TaVI6 (space group P4_2/m); r²SCAN+U+rVV10; density 5.40 g/cm³
tantalum (space group Pm-3n), spin polarization neglected; DFT (r2SCAN); formation energy 0.02 eV/atom
Mg3(BO3)2 (space group R-3c); DFT (r2SCAN); calculated band gap 4.95 eV
LuCuO3 (space group Pnma); hybrid DFT (HSE06); volume 11.0 Å³/atom
In3SnGeSbAs2 (space group R3m); DFT (r2SCAN); formation energy -0.22 eV/atom
CuGaMoO5 (space group P-1); DFT (r2SCAN); volume 11.2 Å³/atom
BaCaS2 (space group C2/m); DFT (r2SCAN); magnetic moment 0.00 μB/atom
Ba2Sm2MnFe2ScO11 (space group P2_1); DFT (r2SCAN); formation energy -2.87 eV/atom
LiMn5Te6 (space group P-31m); DFT (r2SCAN); largest atomic moment 4.37 μB; magnetisation 0.18 T; size of the spin polarisation at Fermi level 52 %; lead of parallel spins over the best other order -57 meV per magnetic atom
RbRuO2 (space group Cmcm); DFT (r2SCAN); volume 21.7 Å³/atom
ZrRuP2 (space group Pbcm); r²SCAN+rVV10; volume 16.1 Å³/atom
Gd3Nb4O3 (space group C2/m); DFT (r2SCAN); magnetic moment 0.00 μB/atom
Cu5InO4 (space group P2_1/c); DFT (r2SCAN); magnetic moment 0.00 μB/atom
PtTiO4(1 0 0) surface (space group Cmmm); DFT (r2SCAN); surface energy 1.48 J/m2
Cu2Sc2O5 (space group I4_1/amd); r²SCAN+U; calculated band gap 0.97 eV
Ti2MoFe6(1 0 0) surface (space group I4_1/amd); DFT (r2SCAN); surface energy 2.63 J/m2
Fe2AgGe (space group P-1); DFT (r2SCAN) (remark: the magnetic order is undecided); magnetic moment 1.25 μB/atom
ZrTiCr2Ge2 (space group P4/nmm); DFT (r2SCAN); bulk modulus 120 GPa
MnCuZnP2 (space group P3m1); r²SCAN+rVV10; density 5.34 g/cm³; energy above competing phases 106 meV/atom; cohesive energy 3.53 eV/atom; states at Fermi level 0.32 per eV per atom
Be2Sn2As3P (space group C2); r²SCAN+rVV10; calculated band gap 0.95 eV
Rb2CrCl5·H2O (space group Pnma); r²SCAN+U; magnetic moment 0.00 μB/atom
Be3B14 (space group R3m); SCAN (remark: the magnetic order is undecided); magnetic moment 0.03 μB/atom
Fe2CuAuP2 (space group Cm); r²SCAN+rVV10 (remark: the magnetic order is undecided); largest atomic moment 2.57 μB; magnetisation 0.17 T; size of the spin polarisation at Fermi level 21 %; lead of parallel spins over the best other order -44 meV per magnetic atom
Pa2CrSi2 (space group Immm); DFT (r2SCAN); density 9.81 g/cm³; energy above competing phases -5 meV/atom; cohesive energy 5.53 eV/atom; states at Fermi level 1.13 per eV per atom
Ti3C (space group R-3); DFT (r2SCAN); volume 14.5 Å³/atom
PdTiO2 (space group Pm); r²SCAN+U+rVV10; volume 12.0 Å³/atom
Mn5O8(1 0 0) surface (space group C2/m); DFT (r2SCAN); surface energy 0.84 J/m2
IrVO3 (space group R3c); r²SCAN+U; magnetic moment 0.40 μB/atom
MnRu(2 1 1) surface (space group Pm-3m); DFT (r2SCAN); work function 4.16 eV
ScW2Re2C4 (space group P3m1); DFT (r2SCAN); magnetic moment 0.00 μB/atom
Y2Zn2O5 (space group Pnma); PET-MAD, harmonic, on a structure that the potential relaxed and DFT didn't; lowest optical phonon at Γ (negative if imaginary) by a learned potential 65 cm⁻¹; highest phonon at Γ without the LO shift by a learned potential 734 cm⁻¹; lowest phonon among the waves that double the cell (negative if imaginary) by a learned potential 41 cm⁻¹; most imaginary phonon (negative, or 0 if there is none) by a learned potential 0 cm⁻¹; top of the phonon spectrum by a learned potential 747 cm⁻¹; mean phonon frequency by a learned potential 313 cm⁻¹
Sn2Nb2O5 (space group P2_1/c); r²SCAN+rVV10; density 6.04 g/cm³; energy above competing phases 65 meV/atom; cohesive energy 6.07 eV/atom; states at Fermi level 0.12 per eV per atom